First-principles data

Calculations on Pt4Ti11Zn9 (space group No. 65) with r²SCAN yield a formation enthalpy of -0.5 eV atom⁻¹.

With r²SCAN+rVV10, we obtain for CaCl3K (space group No. 63) a formation enthalpy of -2.6 eV atom⁻¹. When CaCl3K (orthorhombic, Pnma) is measured, the formation enthalpy is -1244.3 kJ/mol (298 K).

Calculations on Ge2MnRh4 (space group No. 166) with r²SCAN yield an electronic DOS at the Fermi energy of 0.32 per eV per atom.

Calculations on Cs2S6ThU (space group No. 225) with r²SCAN shifted to the HSE06 gap + SOC yield a direct optical absorption coefficient α at λ = 589 nm of 11 per μm and an ideal solar cell efficiency for a 0.5 μm thick absorber with direct absorption only of 23.7 %.

Calculations on SbSe2SiY4 (space group No. 10) with r²SCAN+rVV10 yield a C_abs/V of a small sphere in water (400–700 nm) of 15 μm²/μm³ and a C_abs/V of a small sphere in water (700–1350 nm) of 7.7 μm²/μm³.

With r²SCAN, we obtain for CeNa3S6Zr2 (space group No. 12) a largest sphere-integrated spin magnetisation of 1.02 μ_B.

Calculations on AgCsS4W (space group No. 11) with r²SCAN+rVV10 yield a minimum tungsten–sulfur bond distance d_min of 2.19 Å, a minimum silver–sulfur bond distance d_min of 2.48 Å and a minimum cesium–sulfur bond distance d_min of 3.47 Å.

With HSE, we obtain for CaCuF5 (space group P21/c) a theoretical bandgap of 3.7 eV.

Calculations on BiIn2S4 (space group No. 74) with r²SCAN+rVV10 yield a 6s orbital population per Bi atom (occupied states) of 2.0, an occupied Bi 6s band center relative to the Fermi level of -11.42 eV, a 6p orbital population per Bi atom (occupied states) of 2.1, a 5s orbital population per In atom (occupied states) of 1.1, an occupied In 5s band center relative to the Fermi level of -6.56 eV and a 5p orbital population per In atom (occupied states) of 1.5.

Calculations on Co2NiTi3 (space group No. 164) with r²SCAN yield a ρ × λ (worst axis) of 14.5 ×10⁻¹⁶ Ω m² and a transport spin polarization of 43 %.

Calculations on Al2PTi6 (space group No. 189) with r²SCAN yield a shear elastic modulus of 76.8 GPa, an elastic modulus of 193 GPa, a Poisson's ratio ν of 0.26, a crystallographic density D_x of 4.24 g cm⁻³, a bulk modulus under hydrostatic loading of 133 GPa and an A^U of 0.44.

Calculations on Sr3TcN3 (space group R-3) with r²SCAN yield an opaque-surface solar absorptance α_sol of 71 %, a visible light transmission (VLT) through a 10 nm film of 67 %, a hyperbolic bandwidth of 0.00 eV and a mean ε2 over 800–2500 nm (interband only, no Drude term) of 9.7.

Calculations on RhAsP (space group P21) with r²SCAN yield an energy separation between the two highest valence bands of 0.00 eV.

Calculations on paramontroseite O2V with r²SCAN+U yield a hole mass along the b-axis of 1.4 m_0, an a-axis hole effective mass of 3.1 m_0 and a hole effective mass along c of 11 m_0.

Calculations on Br4InKZn (space group No. 11) with HSE yield a theoretical minimum direct band gap of 4.23 eV and a theoretical fundamental gap including spin–orbit effects of 3.96 eV.

Calculations on C10H8Au2Br6N2 (space group No. 15) with r²SCAN+rVV10 yield a theoretical minimum direct band gap of 1.46 eV and a theoretical fundamental gap including spin–orbit effects of 1.36 eV.

Calculations on Ba8InMg2 (space group No. 12) with r²SCAN yield an unscreened plasma frequency of 1.17 eV, a root mean square (RMS) electron velocity on the Fermi surface of 2.01 ×10⁵ m/s, a ρ·λ of 79.3 ×10⁻¹⁶ Ω m², a minimum plasma frequency of 1.08 eV, a largest principal plasma frequency of 1.29 eV and an electrical resistivity times electron mean free path (ρ·λ) for transport along the best axis of 72.1 ×10⁻¹⁶ Ω m².

Calculations on MgIn12Bi7 (space group R-3) with r²SCAN+rVV10 yield an unscreened plasma frequency of 3.88 eV, a root mean square (RMS) electron velocity on the Fermi surface of 6.49 ×10⁵ m/s, a ρ·λ of 22.8 ×10⁻¹⁶ Ω m², a minimum plasma frequency of 3.20 eV, a largest principal plasma frequency of 4.97 eV and an electrical resistivity times electron mean free path (ρ·λ) for transport along the best axis of 15.0 ×10⁻¹⁶ Ω m².

With HSE, we obtain for LaO9Sb3 (space group No. 63) a theoretical minimum direct band gap of 3.51 eV, a theoretical fundamental gap including spin–orbit effects of 3.52 eV and a theoretical minimum vertical band gap in the presence of SOC of 3.52 eV.

With r²SCAN+rVV10, we obtain for InSe4Sn2 (space group No. 122) an interband imaginary permittivity ε″ at 3 eV of 8.9 and an interband imaginary permittivity ε″ at 5 eV of 8.9.

Calculations on Pd3Si2Y2 (space group No. 12) with r²SCAN yield an electric field gradient V_zz at Y of 4.01 ×10²¹ V/m², an Y-site field-gradient asymmetry parameter of 0.08, an electric field gradient V_zz at Si of -1.92 ×10²¹ V/m² and a Si-site field-gradient asymmetry parameter of 0.50.

With r²SCAN, we obtain for Al2Pd3 (space group No. 194) a ρ × λ (worst axis) of 26.1 ×10⁻¹⁶ Ω m².

Calculations on P3SSe4Y8 (space group No. 166) with r²SCAN yield a minimum yttrium–phosphorus bond distance d_min of 2.76 Å, a minimum yttrium–sulfur bond distance d_min of 2.79 Å and a minimum yttrium–selenium bond distance d_min of 2.92 Å.

With r²SCAN+rVV10, we obtain for Fr2FeTe2 (space group Ibam) an E_hull of 45 meV/atom, a crystallographic density D_x of 5.86 g cm⁻³ and a formation energy with SOC of -0.807 eV atom⁻¹.